Simulation summary

r2SCAN+rVV10 with HSE06 band edges run on CdIn₄P₄Se [R3m], vanadium on the indium site, site 3a at 0 0 0.8, in the growth that favours it most finished: formation energy with Fermi level at valence band top (charge +2) = 1.58 eV, formation energy with Fermi level at valence band top (charge +1) = 1.44 eV, formation energy with Fermi level at valence band top (charge 0) = 1.53 eV, formation energy with Fermi level at valence band top (charge -1) = 3.09 eV